First-principles data

ZnSe (F-43m) with Sb replacing 3.12% of the Se atoms (6.9×10²⁰ cm⁻³), periodically repeated neutral impurity with -43m point symmetry, at the pure host's r2SCAN lattice constants, SOC not included by DFT-r2SCAN (remark: not checked against measurements; another form is close in energy, and other methods may prefer it; its carriers are neither clearly free nor bound; the valence band edge is ill-defined) -> calculated minority-channel Sb p gap-level centroid, E − E_VBM 0.29 eV, calculated lower edge of the minority-spin Sb p in-gap level relative to the valence band maximum 0.09 eV, calculated E_top of the minority-spin Sb p gap level − E_VBM 0.45 eV, filling of the minority-spin Sb p level in the gap 69 %, share on Sb of the minority-spin Sb p level in the gap 37 %